r2SCAN+U+rVV10 run on Br3 Mo1 (P63/mcm, No. 193) finished: incompressibility = 14 GPa
r²SCAN run on Sc3Co8In (P3m1) finished: volume = 13.8 A^3/atom
r²SCAN run on Ti8C2N3 (C2/m) finished: unscreened Drude plasma frequency ħω_p = 2.92 eV, smallest eigenvalue of the unscreened plasma frequency tensor = 2.41 eV, energy of the lowest plasmon mode = 16.43 eV, solar absorptance of an opaque sample = 46 %, T_vis of a 10 nm film = 25 %, width of the photon-energy range with hyperbolic dispersion = 0.00 eV
r2SCAN+rVV10 run on Au2 Br3 Cs6 I1 (C2/m, No. 12) finished: ΔE_hull = 70 meV/atom, cohesive energy Ec = 2.88 eV/atom, volumetric mass density = 4.47 g/cm^3, SOC-corrected formation energy = -1.342 eV/atom
r2SCAN+U run on F4 Mg1 Mn1 (Cmmm, No. 65) finished: c-axis electron effective mass = 0.51 mₑ, electron effective mass along a = 0.53 mₑ, effective mass of electrons along the crystallographic b axis = 0.55 mₑ
r2SCAN shifted to the HSE06 gap run on In2 O6 Zn3 (P1, No. 1) finished: calculated absorption threshold measured from the band-gap energy = 0.05 eV, direct absorption onset at α = 10 μm⁻¹ = 3.62 eV, direct absorption coefficient at 589 nm = 0.00 per μm, theoretical maximum power conversion efficiency of a 0.5 μm thick solar cell from direct absorption = 12.3 %
r²SCAN run on Au1 Mg2 Pd6 (P42/mnm, No. 136) finished: ⟨ε2^inter⟩ (800–2500 nm) = 45
HSE run on Na3Ce2CrS6 (C2/m) finished: calculated direct band gap = 2.36 eV